Calculated properties

LaYGe2 in Amm2 by DFT-r2SCAN → real relative permittivity (n² − k²) at 633 nm 9.1, Im(ε) at 633 nm 15
YRuIn4 in Pmma by DFT-r2SCAN → real relative permittivity (n² − k²) at 633 nm -0.36, Im(ε) at 633 nm 26
Hf3Mn2Ni in P4/mmm by DFT-r2SCAN → real relative permittivity (n² − k²) at 633 nm 2.4, Im(ε) at 633 nm 18
LaPd4Ge in Cmmm by DFT-r2SCAN → real relative permittivity (n² − k²) at 633 nm -6.8, Im(ε) at 633 nm 16